Computed values

gaseous WCl5(SH)⁺, doublet, cation of: pentachloro(sulfanyl)tungsten / ωB97X-D3(BJ) / ∠(Cl–W–S)_max: 166 deg
gaseous WSCl4⁺, doublet, cation of: tetrachlorosulfidotungsten / ωB97X-D3(BJ) / ∠(Cl–W–S)_max: 120 deg